DFT results

Within scalar-relativistic LDA, an isolated pair of neutral F and Cl atoms (lowest electronic state found, head-on collision, by centre-of-mass energy) (remark: not checked against measurements) is found to have a distance of closest approach (at 1000 eV) of 0.3499 Å and a distance of closest approach (at 3000 eV) of 0.2151 Å.

an isolated pair of neutral O and Se atoms (lowest electronic state found, head-on collision, by centre-of-mass energy) was studied in scalar-relativistic ωB97M-V (remark: not checked against measurements), where its distance of closest approach (at 1000 eV) equals 0.4092 Å and its distance of closest approach (at 3000 eV) equals 0.2637 Å.

an isolated pair of neutral P and Mn atoms (lowest electronic state found, head-on collision, by centre-of-mass energy) was studied in scalar-relativistic ωB97M-V (remark: not checked against measurements), where its distance of closest approach (at 1000 eV) equals 0.4572 Å and its distance of closest approach (at 3000 eV) equals 0.3015 Å.

Within scalar-relativistic ωB97M-V, a single gas-phase pair of neutral F and S atoms (lowest state found, impact parameter b = 0, vs. E_cm) (remark: not checked against measurements) is found to have a distance of closest approach (at 1 eV) of 1.225 Å, a distance of closest approach (at 3 eV) of 1.179 Å, a distance of closest approach (at 10 eV) of 1.076 Å, a distance of closest approach (at 30 eV) of 0.934 Å, a distance of closest approach (at 100 eV) of 0.746 Å and a distance of closest approach (at 300 eV) of 0.554 Å.